Computed values

[r²SCAN] strontium iron arsenide, (101) film, ~8 Å thick, outermost As replaced by Bi (remark: doubtful): work function = 4.45 eV